Simulation summary

Q: What does r²SCAN give for Si on P's site at the P core of the 30° Shockley partial in AlP (F-43m) (Burgers vector 1/6⟨112⟩, line along ⟨110⟩, glide plane (111), core structure: glide set, with its core atoms paired along the line, one defect per 15.5 Å of line)?
A: The nearest-neighbor distance of Si at the dislocation core, charge state -1 is 2.36 angstrom, the q_Löwdin(Si) at the dislocation core, defect charge q = -1 is -0.19 e, the distance of the lowest-energy site from the dislocation core centre, charge state -1 is 0.7 angstrom and the excess Voronoi volume of its most stable site in the clean dislocation core, for charge state -1 is 1.4 %.